We ran PBEsol on HSE06 geometries on F on O's site next to Hf on Zr's site in monoclinic ZrO2 (P21/c) (charge 0, spin 1/2, on the O site with 3 Zr at a mean 2.09 Å, about C1 symmetry, nucleus: O with 4 Zr at 2.16 to 2.26 Å, 4.0 Å from the atom with the most spin) and found that its ¹⁷O Fermi contact term is 0.29 MHz, its anisotropic part b of the ¹⁷O hyperfine interaction (A∥ = a_iso + 2b) is -2.45 MHz, its ¹⁷O quadrupolar coupling constant CQ is -0.54 MHz and its ∫(ρ↑ − ρ↓) dV over the atom's Voronoi cell is 0.027 electrons.

When a substitutional Be dopant adjacent to a substitutional N dopant (Be_C–N_C) in cubic diamond (carbon) (charge +1, spin 1, about C3v symmetry, nucleus: C with 4 C at 1.54 Å, 3.8 Å from the atom with the most spin, mean of 6 alike) is calculated with DD-PBE0 on HSE06 geometries, the ¹³C isotropic hyperfine parameter a_iso is 0.96 MHz, the dipolar part of the ¹³C hyperfine interaction, (A∥ − A_iso)/2 is 0.82 MHz and the ∫(ρ↑ − ρ↓) dV over the atom's Voronoi cell is 0.010 electrons.

We ran DFT (r2SCAN) on P on Si's site next to Si on Hf's site in HfSiO4 (I41/amd) (in its lowest form at each charge) (remark: not checked against measurements) and found that its defect relaxation volume in charge state -1 at EF = E_VBM is 7.4 Å^3, its relaxation volume at charge -1, Fermi level at the bottom of the conduction band is 3.5 Å^3, its sensitivity of the defect formation energy to biaxial tensile strain in the (001) plane, charge state -1, electron chemical potential at the VBM is -166 meV/%, its rate of change of the formation energy with uniaxial-stress tensile strain along [100], q = -1, Fermi energy at the valence band edge, lowest value over orientations is -83 meV/% and its maximum strain derivative of the defect formation energy over orientations, uniaxial tension along [100], charge state -1, Fermi level at the VBM is -74 meV/%.

We ran DFT (r2SCAN) on O_i near the o-Hf0.5Zr0.5O2(100)/a-SiO2 interface (4.4 Å into the amorphous SiO2 from interface 1, bonded to 2 Si at charge 0, bonded to 2 Si at charge -2, Fermi level at the VBM of orthorhombic Hf0.5Zr0.5O2, against O2 molecules) (remark: one site in one model; the defect moves or rebonds away from this site; not checked against measurements) and found that its formation energy (q = 0) is 1.04 eV and its formation energy (q = -1) is 3.12 eV.

We ran r2SCAN+rVV10 on a supported Mg5 cluster on low-cristobalite SiO2(101) covered with OSiMe3 at 2.4 groups/nm² and OH at 2.4 groups/nm² (adsorption only, no surface reaction) (remark: this method missed its lab check; may include a change of the surface itself; an atom lies within the surface; rests on an intact structure that is metastable against reacting with the surface; the flat form isn't level) and found that its relative energy of the upright or heaped isomer with respect to the flat-lying isomer is -0.92 eV.

When an O atom (bonded to 2 In and 2 Ga; 3.16 Å from the defect) at an O vacancy (charge 0; the missing O was bonded to 1 In and 2 Ga; nearest metals In at 1.7 Å, Ga at 1.8 Å, Ga at 2.6 Å, Ga at 3.1 Å and In at 3.8 Å) in non-crystalline In–Ga–Zn oxide with [In]:[Ga]:[Zn] = 3:2:1 is calculated with HSE06 on r2SCAN geometries (remark: such values missed their lab check; a learned potential made the glass), the NQCC C_Q for ¹⁷O is -2.35 MHz.

We ran r2SCAN+rVV10 on the band of the twist of CH2 bonded to two C (mixed with the bend of CH bonded to two C and Ru; wag of CH2 bonded to C and Ir; the lower in wavenumber of 2 such; one mode per cell) at the reacting site after the step Ru(EtCp)2 → C14H17Ru* + H* (Ru(EtCp)2 dissociates at a C-H bond of an ethyl's CH3) on pristine Ir(111) slab (slab model with a cell area of 1.0 nm²) (remark: the product may have lower forms) and found that its contrib. of named motion to band is 26 %.

We ran detailed balance with unit sticking on r2SCAN+rVV10//rev-vdW-DF2 on AlH(N(CH3)2)2 adsorbed on Al-terminated Ni2Al3(10-11) (remark: the same calculation in rev-vdW-DF2 missed its lab check on binding energies) and found that its log10 of the desorption rate constant in s⁻¹ at 200 °C is -15.9, its log10 of the desorption rate constant in s⁻¹ at 300 °C is -9.7 and its log10 of the desorption rate constant in s⁻¹ at 400 °C is -5.4.